r2SCAN+rVV10 predicts that the etch step *Al + *OH + HF(g) + HF(g) → *Al-F + HF(g) + H2O(g) (HF turning OH into H2O, with a second HF as the proton's relay) on hydroxylated α-Al2O3(1-102), with 4.1 terminal OH and 4.1 bridging OH per nm² (1.22 nm² cell) (remark: the saddle covers only a later part of the step) has a Al-F distance at the transition state (a bond that the reaction forms) of 4.15 Å, a F-H distance at the transition state (a bond that the reaction forms) of 1.44 Å, a O-H distance at the transition state (a bond that the reaction forms) of 0.97 Å, a transition-state F-H bond length, shorter of the two bonds broken of 0.98 Å, a transition-state F-H bond length, longer of the two bonds broken of 3.63 Å and an oxygen–aluminum separation in the transition state for the bond that breaks of 2.52 Å.